Calculated properties

TASK on r2SCAN geometries gives heavily doped Ge (Fd-3m) with Cd substituting for 1.56% of the host atoms (6.8×10²⁰ cm⁻³) (periodic dopants in the neutral charge state, undoped r2SCAN lattice vectors, spin-orbit effects omitted, bottom of the conduction band taken at L) (remark: not checked against measurements; the band is ill-defined at some k-points) an unfolded-band spectral weight at kF of 58 %, a Cd character of the band at the Fermi surface of 9.6 % and a projected weight of the undoped band on the atom to be replaced, at the Fermi surface of 1.6 %. B3LYP-D4/C-PCM predicts that the first intermediate in the aqueous cleavage of the Si-O bond of Si-OH at a corner of the cube Si8O12, whose other corners bear H (a cluster model of SiO2) by water (3 further explicit waters, in pure water, associative path; at this point: adduct) has a Si–O distance to the leaving group of 1.669 Å. rev-vdW-DF2 on r2SCAN+rVV10 geometries predicts that one N2 molecule in amorphous GeO2 (at one cell's bottleneck, in a ring of 11 Ge and 11 O atoms, centred 1.72 Å from the nearest atom of the undisturbed glass, closest contact N to O 2.57 Å) (remark: not checked against measurements; a learned potential made the glass; the top is approximate, as no saddle converged) has an overall permeation barrier along the optimal minimum-energy path (MEP) through the glass, referenced to the isolated gas species of 1.52 eV and a diffusion barrier (highest point on the lowest-barrier path through the glass, relative to the lowest-energy site) of 1.75 eV. harmonic transition-state theory on optB88-vdW//rev-vdW-DF2 predicts that the reaction Pt(CH2CHCH2)2* → Pt(CH2CHCH2)* + CH2CHCH2* on Si-terminated PtSi(011) (axes b < a < c) precovered with 15.8 Si per nm² (1.58 nm² cell) (remark: the same calculation in rev-vdW-DF2 missed its lab check on clean surfaces' barriers; the surface itself rearranges; the barrier may be far too high, as the path may not begin at the reactant's lowest pose; the search may have missed a lower arrangement of the layer; may be too fast, as any rise to the separated fragments isn't counted) has a log10 of the forward rate constant in s⁻¹ at 200 °C of 4.9, a log10 of the forward rate constant in s⁻¹ at 300 °C of 6.2 and a log10 of the forward rate constant in s⁻¹ at 400 °C of 7.1. HSE06-D3(BJ)//r2SCAN+rVV10 predicts that the reaction C (second layer) + Si (top layer) → C (top layer) + Si (second layer) (direct exchange between the top two layers; the two bonded atoms swap places directly, with no adatom or vacancy to help) on Cl/Si(001)-(2×1) with ε∥ = +1.5% (2.44 nm² simulation cell) (remark: not checked against measurements) has a reverse reaction barrier, largest minimum-to-saddle-point rise of 1.62 eV. HISS predicts that H interstitial in amorphous In-Al-Zn-O (In:Al:Zn = 3:1:2) (remark: a learned potential made the glass; not checked against measurements; some of its traps are shallow in r2SCAN, and may ionise in a larger cell) has a site-to-site standard deviation of the energy difference between the OH configuration with two adjacent trapped electrons and the hydride configuration (q = -1) of 0.37 eV. r2SCAN predicts that MoP in P-6m2 (WC-type structure, in shear on (0001) along [2-1-10], other stresses relaxed) has a lowest vibrational frequency of a small supercell strained 14% in shear (rigid translations removed, imaginary shown as negative) of 3.70 THz and a lowest vibrational frequency of a small supercell strained 21% in shear (rigid translations removed, imaginary shown as negative) of 1.93 THz. r2SCAN+rVV10 predicts that the etch step (*Ge)2(*SiCl)GeCl + Cl(g) → (*Ge)(*SiCl)GeCl2 + *Ge• (Cl• breaking the Ge-Ge back bond) on Si0.5Ge0.5(100)-(2×1):Cl (one Cl per dimer atom) (at a site with one Ge that starts bonded to Cl at 2.16, Ge at 2.44, Ge at 2.45 and Si at 2.47 Å, whose 2.44 Å bond breaks, 1.22 nm² cell) (remark: one random arrangement of the alloy) has a length of the new germanium–chlorine bond in the reaction product of 2.19 Å. r2SCAN+rVV10 predicts that the reaction Si-C + H2S → Si-SH + H-C of one molecule with one Si-C bond in amorphous SiOCN with 11% H (modelled as Si40O40N18C10H14) (at one 1.98 Å bond picked for a low transition state and for a low product, with the attacked Si bonded to 2 O, 1 N and 1 C, and the leaving C to 2 H and 2 Si at angles of 97°, 109° and 140° to the bond, with the molecule beside it, before it reacts) (remark: the glass is a bond-switching model) has a net Bader charge of the silicon atom under attack of 3.04 e, a Bader effective charge of the departing C atom of -1.34 e, a Bader charge of the sulfur from the molecule of 0.08 e and a Bader charge of the transferred hydrogen of -0.01 e. HSE06 gives Sb incorporated on the In sublattice (Sb_In) in cubic indium(III) phosphide in F-43m (charge-state-specific ground-state geometry) a diagonal component of the isotropic elastic dipole tensor, P11 = P22 = P33 (charge state 0, positive for lattice expansion) of 5.2 eV. r2SCAN ΔSCF predicts that the Ca-Zr pair (Ca_Ga–Zr_Ga) in monoclinic gallia (charge 0, on the Ga site with 6 O at 1.94 to 2.07 Å, atom: Zr with 6 O at 1.96 to 2.19 Å, part of the defect) (remark: such values missed their lab check, which had only other elements) has a Zr 3d core-level binding energy shift relative to substitutional Zr on the Ga site in charge state +1 of -0.62 eV, an initial-state Zr 3d binding-energy shift with respect to the Zr_Ga defect with charge +1 of -0.64 eV and a final-state contribution to the Zr 3d core-level shift relative to Zr on the Ga site in charge state +1 of 0.02 eV. binary-encounter-Bethe (BEB) theory on G0W0 levels//ωB97X-D3(BJ) gives gaseous SiHI (name: iodosilylene) (remark: not checked against measurements) a total electron impact ionisation cross-section at 10 eV of 0.239 Å², a total electron impact ionisation cross-section at 12 eV of 1.34 Å², a total electron impact ionisation cross-section at 15 eV of 3.39 Å², a total electron impact ionisation cross-section at 20 eV of 5.99 Å², a total electron impact ionisation cross-section at 30 eV of 8.84 Å² and a total electron impact ionisation cross-section at 50 eV of 10.1 Å². r2SCAN on r2SCAN+rVV10 geometries gives a free-standing SnO2(100) thin film (rutile, P42/mnm, 6 cation layers) (peroxo groups on both faces, from 1 extra O on each per 30 Å², 2×1 cell) (remark: not checked against measurements) a surface formation energy (mean of both faces, relative to the crystal and free O2 at 0 K) of 2.1 J m⁻², an energy relative to bulk rutile (P42/mnm) and isolated O2 at 0 K of 661.7 meV per cation, a peroxide formation energy per added O, referenced to the clean slab and O2 (negative = exothermic) of 1.215 eV and an abs(E_vac(top face) − E_vac(bottom face)) of 0.02 eV. RPBE on r2SCAN geometries gives one impact of a neutral 5 eV Cl atom on free-standing single-layer graphene (normal incidence, impact line 1.10 Å from one top C atom and 1.11 Å from another top C atom, slab at 0 K, at peak force on the projectile) (remark: not checked against measurements; one trajectory, not a mean) a potential energy referenced to the undisturbed surface and a distant projectile of 3.33 eV. r2SCAN with half a core hole gives an O atom (neighbours In at 2.09 Å (which has 5 O), In at 2.13 Å (5 O), In at 2.20 Å (6 O), In at 2.28 Å (5 O)) in amorphous ternary oxide containing indium and zinc in a mole ratio of 5 to 1 (non-defective cell, melt-quench realization 2, spectrum broadened by 1 eV, photon energies calibrated using the experimental ZnO peak) (remark: such values missed their lab check; a learned potential made the glass) an onset energy of the oxygen K-edge NEXAFS spectrum at the 0.25 Mb level of 531.23 eV, an O K-edge XAS centroid (528–548 eV) of 538.53 eV, a 1st peak energy in O K-XANES (of 2 peaks) of 533.0 eV and an energy of the 2nd of 2 peaks in the O K-edge XANES of 539.1 eV. rev-vdW-DF2 predicts that solid Hf(C6H10NO2)2(OtBu)2 (C6H10NO2 has SMILES CC([O-])=CC(=O)N(C)C) (hypothetical C2/c molecular crystal with 2 formula units in the primitive cell, packing taken from the Ti analog) (remark: this method missed its lab check on differences between like compounds; probably too high, as the crystal has no thermal expansion or disorder; a very soft mode may overstate the entropy and pressure) has a sublimation entropy ΔS_sub at 298 K and 1 bar of 321 J/(mol K).